| compound | symmetry | method | remark | formation energy per atom [eV/atom] |
|---|---|---|---|---|
| Al2TaNbO8 | I-4m2 | MACE-MPA-0 (machine-learned potential) | - | -2.91 |
| MnBi2Te4 | R-3m | rev-vdW-DF2 | - | -0.15 |
| Cs2SnBr3I3 | Fmm2 | PBEsol | - | -1.27 |
| Rb2WCl3I3 | R3m | SevenNet-0 (machine-learned potential) | - | -1.20 |
| Hf2Ta3Nb2C7 | I4mm | PBEsol | - | -0.77 |
| FeIr3Ni2Si3 | P3m1 | r2SCAN | - | -0.24 |
| Li3RuNi3O8 | R-3m | PBE | - | -1.19 |
| ScCuSTe | Pmm2 | rSCAN | - | -1.11 |
| Hf3Si3N8 | P-6 | PET-OMAD-S (machine-learned potential) | - | -1.27 |
| GeSn5O6 | P4mm | PBE | doubtful: it includes the strain energy of another functional's geometry | -1.13 |
| In3Al2N2Sb3 | Imm2 | TPSS | doubtful: it includes the strain energy of another functional's geometry | 0.04 |
| cubic cesium lead chloride | Pm-3m | PBE+D3 | - | -1.70 |
| Mg2CoO3F | Pnma | PBE+U | - | -2.50 |
| ScMn2O5 | Cmcm | PBE+U | - | -2.52 |
| W2MnSi | Fm-3m | PBEsol | not the ground state | 0.05 |
| WCr7 | P2/m | PBEsol | - | 0.07 |